Calculated properties

Formula & System & Theory & Remark & Thermodynamically stable charge state at E$_{F}$ = E$_{VBM}$ of monoclinic HfO$_{2}$ [e] & Most stable charge state with the Fermi level at the conduction-band minimum of monoclinic HfO$_{2}$ [e] \\
\hline
vacant O site near the interface of (001)-oriented monoclinic HfO$_{2}$ on amorphous SiO$_{2}$ & 5.9 Å from interface 1 in m-HfO$_{2}$ & r²SCAN & one site in one model; shallow levels aren't counted & 2 & -1 \\